BaF₈PbSn₂, nanosheet, +3% in-plane biaxial strain by PET-MAD-S 1.6+D3(BJ) (machine-learned potential) → E_strained − E_unstrained 9.578 meV per atom, mean normal membrane stress (tension positive) 1.756 N/m
GeS₂Sc₂Te₂, nanosheet, +1% in-plane biaxial strain by SevenNet-0 (machine-learned potential) → E_strained − E_unstrained 1.447 meV per atom, mean normal membrane stress (tension positive) 1.191 N/m
ordered Mo₀.₅W₀.₅S₂ [No. 12], biaxially strained by -1% in the (100) plane by MACE-MPA-0+D3(BJ) (machine-learned potential) → E_strained − E_unstrained 3.995 meV per atom, average in-plane stress (tensile positive) -3.643 GPa
AsGa₆Sb₅ [No. 8], +2.25% shear, axes [001] and [010] by PET-MAD-S 1.6 (machine-learned potential) → E_strained − E_unstrained 0.858 meV per atom, shear stress 0.463 GPa
AsIn₃Sb₂ [No. 119], biaxially strained by +1.5% in the (001) plane by GGA-PBEsol → E_strained − E_unstrained 2.583 meV per atom, average in-plane stress (tensile positive) 0.855 GPa
Cl₃CsSr [No. 8], uniaxially strained by -1.5% along [100] by GGA-PBEsol → E_strained − E_unstrained 0.457 meV per atom, longitudinal stress in uniaxial tension (+) or compression (−) -0.250 GPa
Ga₂In₂SSe₃ [No. 156], uniaxially strained by -3% along [112̄0] by GGA-PBEsol (remark: doubtful: it includes the strain energy of another functional's geometry) → E_strained − E_unstrained 3.216 meV per atom
AlCoNi [No. 156], -2.25% (101̄0) biaxial strain, out-of-plane dimension fixed by GGA-PBEsol (remark: doubtful) → E_strained − E_unstrained 15.23 meV per atom